Relaxed structures from a DFT study of these cases:
- cleavage on the (001) plane of CuAu (P4/mmm); L10 structure
- the (001) surface of CuAu (P4/mmm); L10 structure, cut between atomic planes 1.79 Å apart, with Cu outermost on one side and Au on the other

They can include metastable forms, forms that only their symmetry keeps from distorting, and reference structures, such as a clean host or a free molecule. Many lattices were held, and may come from another functional. Learned potentials proposed many of the starting structures, and made any amorphous part.

The crystal (CuAu), relaxed in r2SCAN with the lattice free:
{"group": "P4/mmm", "cell": {"a": 2.845, "c": 3.589}, "sites": [["Au", "1d", 0.5, 0.5, 0.5], ["Cu", "1a", 0, 0, 0]]}

A slab (5 Au and 5 Cu atoms), relaxed in r2SCAN with the first 2 atoms held:
10
Lattice="2.8446 0 0 0 2.8446 0 0 0 28.6" pbc="T T F"
Au 1.421 1.423 13.427
Cu 2.844 0.001 15.222
Au 1.43 1.432 6.272
Cu 0.006 0.008 8.02
Au 1.426 1.428 9.832
Cu 0.001 0.004 11.634
Au 1.418 1.42 17.011
Cu 2.836 2.838 18.806
Au 1.408 1.41 20.614
Cu 2.828 2.83 22.319

The crystal (CuAu), relaxed in PBEsol with the lattice free:
{"group": "P4/mmm", "cell": {"a": 2.807, "c": 3.609}, "sites": [["Au", "1d", 0.5, 0.5, 0.5], ["Cu", "1a", 0, 0, 0]]}

The crystal (CuAu), relaxed in RPBE with the lattice free:
{"group": "P4/mmm", "cell": {"a": 2.891, "c": 3.705}, "sites": [["Au", "1d", 0.5, 0.5, 0.5], ["Cu", "1a", 0, 0, 0]]}

A slab (20 Au and 20 Cu atoms), relaxed in r2SCAN with the first 8 atoms held:
40
Lattice="5.6893 0 0 0 5.6893 0 0 0 28.6" pbc="T T F"
Au 1.422 1.422 13.427
Au 4.267 1.422 13.427
Au 1.422 4.267 13.427
Au 4.267 4.267 13.427
Cu 0 0 15.222
Cu 2.845 0 15.222
Cu 0 2.845 15.222
Cu 2.845 2.845 15.222
Au 1.422 1.422 6.332
Au 4.267 1.422 6.332
Au 1.422 4.267 6.332
Au 4.267 4.267 6.332
Cu 0 0 8.06
Cu 2.845 0 8.06
Cu 0 2.845 8.06
Cu 2.845 2.845 8.06
Au 1.422 1.422 9.856
Au 4.267 1.422 9.856
Au 1.422 4.267 9.856
Au 4.267 4.267 9.856
Cu 0 0 11.641
Cu 2.845 0 11.641
Cu 0 2.845 11.641
Cu 2.845 2.845 11.641
Au 1.422 1.422 17.005
Au 4.267 1.422 17.005
Au 1.422 4.267 17.005
Au 4.267 4.267 17.005
Cu 0 0 18.786
Cu 2.845 0 18.786
Cu 0 2.845 18.786
Cu 2.845 2.845 18.786
Au 1.422 1.422 20.578
Au 4.267 1.422 20.578
Au 1.422 4.267 20.578
Au 4.267 4.267 20.578
Cu 0 0 22.257
Cu 2.845 0 22.257
Cu 0 2.845 22.257
Cu 2.845 2.845 22.257

A slab (20 Au and 20 Cu atoms), relaxed in r2SCAN with the first 8 atoms held:
40
Lattice="5.6893 0 0 0 5.6893 0 0 0 28.6" pbc="T T F"
Au 1.421 1.423 13.427
Au 4.266 1.423 13.427
Au 1.421 4.267 13.427
Au 4.266 4.267 13.427
Cu 2.844 0 15.222
Cu 5.688 0 15.222
Cu 2.844 2.845 15.222
Cu 5.688 2.845 15.222
Au 1.421 1.423 6.316
Au 4.266 1.423 6.313
Au 1.421 4.267 6.313
Au 4.266 4.267 6.311
Cu 2.845 2.846 8.046
Cu 5.687 2.846 8.046
Cu 2.845 5.688 8.046
Cu 5.687 5.688 8.046
Au 1.421 1.423 9.844
Au 4.266 1.423 9.847
Au 1.421 4.267 9.847
Au 4.266 4.267 9.852
Cu 0 0.001 11.637
Cu 2.842 0.001 11.637
Cu 0 2.844 11.637
Cu 2.842 2.844 11.637
Au 1.421 1.423 16.956
Au 4.266 1.423 17.012
Au 1.421 4.267 17.012
Au 4.266 4.267 17.064
Cu 0.075 0.076 18.8
Cu 2.768 0.076 18.8
Cu 0.075 2.769 18.8
Cu 2.768 2.769 18.8
Au 4.266 4.267 20.357
Au 4.266 1.423 20.593
Au 1.421 4.267 20.593
Au 1.421 1.423 20.847
Cu 2.985 2.986 22.272
Cu 5.547 2.986 22.272
Cu 2.985 5.548 22.272
Cu 5.547 5.548 22.272
